Within rev-vdW-DF2, CH3C(C)CHC(C)CH3 adsorbed on Ru(0001) already carrying 3.9 O adatoms per square nanometre (surface cell area 1.02 nm²) is found to have a shortest C-Ru distance (adsorbate C, surface Ru) of 1.98 Å and a longest carbon-carbon bond length in the adsorbate of 1.51 Å.